DFT results

compound & symmetry & theory & remark & alloy formation enthalpy from the Pnma parent compounds ScAlO$_{3}$ and YAlO$_{3}$ [meV per atom] \\
\hline
Y3ScAl4O12 & Pm & rMS-RPBEl & doubtful: it includes the strain energy of another functional's geometry & 9.882 \\
YSc$_{3}$Al$_{4}$O$_{12}$ & Pm & rMS-RPBEl & doubtful: it includes the strain energy of another functional's geometry & 10.07 \\